Calculated properties

When a (11-20)-oriented surface of InRh2Ba (space group R-3m) (film thickness 11.5 Å) is calculated with r2SCAN+SOC, the workfunction is 3.27 eV. We ran r2SCAN+SOC on a (100)-oriented surface of CuLa3 (space group Imm2) (film thickness 5.4 Å) and found that its workfunction is 3.00 eV. When a slab model of the (110) surface of Au4ScCa (film thickness ~10 Å) is calculated with r²SCAN, the workfunction is 3.64 eV. We ran r2SCAN+SOC on a (001)-oriented surface of In4Ag (space group I4/m) (film thickness 4.9 Å) (remark: doubtful) and found that its workfunction is 4.24 eV. When a (11-20)-oriented surface of Y2PTe (space group P63/mmc) (film thickness 4.1 Å) is calculated with r2SCAN+SOC, the workfunction is 3.47 eV. We ran GGA-PBEsol on the (100) surface of La2RuZn4 (space group P4/nmm) (10.6 Å film) and found that its workfunction is 3.84 eV. When a (10-11)-oriented surface of Hg2Yb (space group P6/mmm) (film thickness 10.6 Å) is calculated with LDA, the workfunction is 3.73 eV. We ran GGA-PBEsol on the (101) surface of Sr8Ag (space group I4/mmm) (8.4 Å film) and found that its workfunction is 2.53 eV. We ran GGA-PBEsol on the (10-10) surface of D019 TiCo3 (space group P63/mmc) (8.7 Å film) and found that its workfunction is 4.29 eV. We ran vdW-DF3-opt1 on the (110) surface of Sc6N5 (space group C2/m) (13.6 Å film) and found that its workfunction is 3.13 eV. We ran r²SCAN on a (11-20)-oriented surface of InZnF6 (space group R-3) (film thickness 10.5 Å) and found that its workfunction is 10.28 eV. We ran HSE06 on I substituting for Se in a sheet of SbSeCl (1 in 10) and found that its workfunction is 4.70 eV. We ran rVV10 on a sheet of ZrTi2SnSe8 (space group C2/m) (2 layers) (remark: doubtful: the cells may differ in a second way, such as a distortion that only some of them made, so their differences needn't come from the stated change) and found that its workfunction is 5.80 eV. When a (11-20)-oriented surface of Ti4C2AsP (space group P-6m2) (film thickness 6.3 Å) is calculated with r2SCAN+SOC, the workfunction is 4.03 eV. When a slab model of the (010) surface of Zr3Fe2Si4 (thickness: approx. 8 Å, indexing: ordered cell, substitution: Cu for outermost Fe) is calculated with HSE06, the workfunction is 4.36 eV. When a (010)-oriented surface of TiHfSi (space group Pnma) (film thickness 5.5 Å) is calculated with optB88-vdW, the workfunction is 3.82 eV.